DFT results

formula; theory; elastic constant (C11) [GPa]; elastic constant (C12) [GPa]; elastic constant (C13) [GPa]; elastic constant (C22) [GPa]; elastic constant (C23) [GPa]; elastic constant (C33) [GPa]
tinaksite (K2NaCa2TiSi7O19(OH)); DFT (r2SCAN); 195; 38.0; 35.9; 113; 33.7; 119